DFT results

bare β-Ga2O3(010), ordered monolayer of the sulfonic acid C10H5F17O3S (R-SO3H → RSO3* + H*, R = 1H,1H,2H,2H-perfluorodecyl, H* on a surface anion), 1.46 molecules per nm², 1 per cell / rev-vdW-DF2 (remark: this kind of calculation missed its lab check; such changes were mostly too negative) / coating-induced work function change Δφ from the vacuum level shift under flat-band conditions -0.19 eV
clean Ta(110), ordered monolayer of the phosphonic acid C18H39O3P (R-PO(OH)2 → RPO3* + H2, R = octadecyl), surface density 5.21 molecules per nm², 2 in each cell / optB88-vdW on rev-vdW-DF2 geometries (remark: this kind of calculation missed its lab check; such changes were mostly too negative; noisy by about 0.05 eV) / work function difference (coated minus uncoated) -2.87 eV
bare rutile SnO2(110), ordered monolayer of the phosphonic acid C10H6F17O3P (R-PO(OH)2 → RPO3H* + H*, R = 1H,1H,2H,2H-perfluorodecyl, H* on a surface anion), 3.11 molecules per nm², 2 per cell / rev-vdW-DF2 (remark: this kind of calculation missed its lab check; sensitive to the slab's thickness; such changes were mostly too negative; a proton has passed between the heads, so the equation gives their average form) / coating-induced work function change Δφ from the vacuum level shift under flat-band conditions -0.17 eV
bare anatase TiO2(101), ordered monolayer of the sulfonic acid C10H5F17O3S (R-SO3H → RSO3* + H*, R = 1H,1H,2H,2H-perfluorodecyl, H* on a surface anion), 2.07 molecules per nm², 2 per cell / rev-vdW-DF2 (remark: this kind of calculation missed its lab check; such changes were mostly too negative) / coating-induced work function change Δφ from the vacuum level shift under flat-band conditions 0.18 eV
clean W(110), ordered monolayer of the thiol C6HF5S (R-SH → RS* + ½ H2, R = pentafluorophenyl), surface density 3.54 molecules per nm², 2 in each cell / r²SCAN+rVV10 on rev-vdW-DF2 geometries (remark: this kind of calculation missed its lab check; such changes were mostly too negative; a packing with broken molecules is lower, so the layer may not last) / work function difference (coated minus uncoated) -0.13 eV
Ge(100)-(2×1):H with one H per dimer Ge, ordered monolayer of the alkene C14H12 (Ge-H* + R-CH=CH2 → Ge-CH2CH2R*, R = biphenyl-4-yl), surface density 3.13 molecules per nm², 2 in each cell / rev-vdW-DF2 (remark: this kind of calculation missed its lab check; such changes were mostly too negative) / coating-induced work function change Δφ from the vacuum level shift under flat-band conditions -0.54 eV
bare MgO(100), ordered monolayer of the phosphonic acid C8H19O3P (R-PO(OH)2 → RPO3H* + H*, R = octyl, H* on a surface anion), 4.55 molecules per nm², 2 per cell / r²SCAN+rVV10 on rev-vdW-DF2 geometries (remark: this kind of calculation missed its lab check; such changes were mostly too negative; protons moved, so the layer isn't quite the equation's product; the molecules pull a cation off the surface, and may etch it) / coating-induced work function change Δφ from the vacuum level shift under flat-band conditions 0.17 eV
bare ZrN(100), ordered monolayer of the phosphonic acid C4H11O3P (R-PO(OH)2 → RPO3H* + ½ H2, R = butyl), 4.77 molecules per nm², 1 per cell / BEEF-vdW on rev-vdW-DF2 geometries (remark: this kind of calculation missed its lab check; such changes were mostly too negative) / work function difference (coated minus uncoated) 0.27 eV
clean Rh(111), ordered monolayer of the phosphonic acid C12H24F3O3P (R-PO(OH)2 → RPO3H* + ½ H2, R = 12,12,12-trifluorododecyl), surface density 3.22 molecules per nm², 1 in each cell / rev-vdW-DF2 (remark: this kind of calculation missed its lab check; such changes were mostly too negative) / work function difference (coated minus uncoated) -0.83 eV
adsorbate-free α-Al2O3(0001), ordered monolayer of the carboxylic acid C12H25NO2 (R-COOH → RCOO* + H*, R = 11-aminoundecyl, H* on a surface anion), surface density 5.11 molecules per nm², 1 in each cell / optB88-vdW on rev-vdW-DF2 geometries (remark: this kind of calculation missed its lab check; such changes were mostly too negative) / coating-induced work function change Δφ from the vacuum level shift under flat-band conditions -0.53 eV
bare AlN(10-10) surface, ordered monolayer of the sulfonic acid C18H38O3S (R-SO3H → RSO3* + H*, R = octadecyl, H* on a surface anion), surface density 2.59 molecules per nm², 2 in each cell / optB88-vdW on rev-vdW-DF2 geometries (remark: this kind of calculation missed its lab check; such changes were mostly too negative) / coating-induced work function change Δφ from the vacuum level shift under flat-band conditions -0.31 eV
clean Cu(100), ordered monolayer of the alkyne C12H5F17 (R-C≡CH → RCC* + ½ H2, R = 1H,1H,2H,2H-perfluorodecyl), surface density 3.16 molecules per nm², 1 in each cell / rev-vdW-DF2 (remark: this kind of calculation missed its lab check; such changes were mostly too negative) / work function difference (coated minus uncoated) 0.10 eV
clean Au(111), ordered monolayer of the alcohol C12H26O (R-OH → RO* + ½ H2, R = dodecyl), surface density 3.92 molecules per nm², 2 in each cell / rev-vdW-DF2 (remark: this kind of calculation missed its lab check; such changes were mostly too negative; without the herringbone reconstruction) / work function difference (coated minus uncoated) -0.76 eV
clean Co(0001), ordered monolayer of the phosphonic acid C12H11O3P (R-PO(OH)2 → RPO3H* + ½ H2, R = biphenyl-4-yl), surface density 3.81 molecules per nm², 2 in each cell / r²SCAN+rVV10 on rev-vdW-DF2 geometries (remark: this kind of calculation missed its lab check; such changes were mostly too negative) / work function difference (coated minus uncoated) -2.43 eV
bare TiN(100), ordered monolayer of the alcohol C4H10O (R-OH → RO* + ½ H2, R = butyl), 3.74 molecules per nm², 1 per cell / BEEF-vdW on rev-vdW-DF2 geometries (remark: this kind of calculation missed its lab check; such changes were mostly too negative) / work function difference (coated minus uncoated) 0.14 eV
bare RuO2(110) surface, ordered monolayer of the amine C12H27N (R-NH2 → RNH2*, R = dodecyl), surface density 5.1 molecules per nm², 2 in each cell / BEEF-vdW on rev-vdW-DF2 geometries (remark: this kind of calculation missed its lab check; r2SCAN+rVV10's magnetism here may be an artefact; such changes were mostly too negative; not every molecule is bonded to the surface; without spin, though the layer may be magnetic) / work function difference (coated minus uncoated) -1.43 eV
bare rutile GeO2(110), ordered monolayer of the alcohol C12H26O (R-OH → RO* + H*, R = dodecyl, H* on a surface anion), surface density 4.2 molecules per nm², 3 in each cell / optB88-vdW on rev-vdW-DF2 geometries (remark: this kind of calculation missed its lab check; sensitive to the slab's thickness; such changes were mostly too negative; protons moved, so the layer isn't quite the equation's product) / coating-induced work function change Δφ from the vacuum level shift under flat-band conditions -2.23 eV
bare WC(0001), ending in W, ordered monolayer of the amine C8H19N (R-NH2 → RNH2*, R = octyl), 3.9 molecules per nm², 2 per cell / rev-vdW-DF2 (remark: this kind of calculation missed its lab check; such changes were mostly too negative) / work function difference (coated minus uncoated) -2.54 eV
bare tetragonal SrTiO3(001), SrO-ended, ordered monolayer of the thiol C6H6S (R-SH → RS* + H*, R = phenyl, H* on a surface anion), 4.95 molecules per nm², 3 per cell / optB88-vdW on rev-vdW-DF2 geometries (remark: this kind of calculation missed its lab check; such changes were mostly too negative; protons moved, so the layer isn't quite the equation's product) / coating-induced work function change Δφ from the vacuum level shift under flat-band conditions 2.30 eV
clean Ag(111), ordered monolayer of the carboxylic acid C12H25NO2 (R-COOH → RCOO* + ½ H2, R = 11-aminoundecyl), surface density 3.97 molecules per nm², 2 in each cell / optB88-vdW on rev-vdW-DF2 geometries (remark: this kind of calculation missed its lab check; such changes were mostly too negative; noisy by about 0.05 eV) / work function difference (coated minus uncoated) -0.93 eV
clean Al(111), ordered monolayer of the carboxylic acid C3H6O2 (R-COOH → RCOO* + ½ H2, R = ethyl), surface density 4.84 molecules per nm², 1 in each cell / r²SCAN+rVV10 on rev-vdW-DF2 geometries (remark: this kind of calculation missed its lab check; such changes were mostly too negative; a thicker slab binds a little more weakly) / work function difference (coated minus uncoated) -1.90 eV
bare GaN(10-10) surface, ordered monolayer of the thiol C12H23F3S (R-SH → RS* + H*, R = 12,12,12-trifluorododecyl, H* on a surface anion), surface density 3.04 molecules per nm², 1 in each cell / r²SCAN+rVV10 on rev-vdW-DF2 geometries (remark: this kind of calculation missed its lab check; such changes were mostly too negative) / coating-induced work function change Δφ from the vacuum level shift under flat-band conditions 0.72 eV